## gaseous C2F⁺, triplet, cation of: fluoroethynyl radical
r²SCAN-D4//ωB97X-D3(BJ) results
remark: the singlet is spin-contaminated, so the true gap is probably about twice this
ΔE(triplet → singlet) excluding zero-point energy: 0.26 eV

## gaseous Zr(OH)2, name: dihydroxozirconium
PBE0-D3(BJ)//ωB97X-D3(BJ) results
remark: the singlet is spin-contaminated, so the true gap may differ much; a ground state's spin is unsure
ΔE(triplet → singlet) excluding zero-point energy: 0.07 eV

## gaseous TiCl3⁻, triplet, anion of: titanium trichloride
B2GP-PLYP-D3(BJ)//ωB97X-D3(BJ) results
remark: the singlet is spin-contaminated, so the true gap is probably about twice this
ΔE(triplet → singlet) excluding zero-point energy: 0.31 eV

## gaseous MoCp(NH2)2⁺, triplet, cation of: diamido(cyclopentadienyl)molybdenum
ωB97M-V//ωB97X-D3(BJ) results
remark: a ground state's spin is unsure
ΔE(triplet → singlet) excluding zero-point energy: 0.09 eV